We ran r2SCAN+rVV10 on the (10-14) surface of SrCaTeSe (R3m) and found that its surface energy is 0.47 J/m². We ran r2SCAN meta-GGA on the (01-15) face of scandium aluminum oxide (ScAl₇O₁₂) (R-3) and found that its surface energy is 1.89 J/m². When NaMg₆Hf₆VB₂₈ (P6/m) is calculated with r2SCAN meta-GGA, the formation energy is -0.54 eV per atom. When La8PdTa6MoO32 (P1) is calculated with r2SCANh, the formation energy is -3.26 eV per atom. When titanium cadmium boride (Ti₃CdB₅) (P-3m1) is calculated with r2SCAN meta-GGA, the mean surface energy of the equilibrium shape is 1.80 J/m², the share of the equilibrium shape on its main form of face is 58 %, the flatness of the equilibrium shape is 3.16, the elongation of the equilibrium shape is 1 and the formation energy of a 5 nm particle is -0.747 eV per atom. We ran a search for surface states (r2SCAN+rVV10) on copper aluminum ditelluride (CuAlTe₂) (Pna2₁) (remark: may differ on a face or cut of like energy) and found that its theoretical gap at the face is 1.19 eV. When RbZr2Ti4Si10AsTe (Imm2) is calculated with r2SCAN meta-GGA, the formation energy is -0.67 eV per atom. We ran HSE06 hybrid DFT on Ba9Nb7F53 (P1) and found that its theoretical least direct gap is 5.87 eV.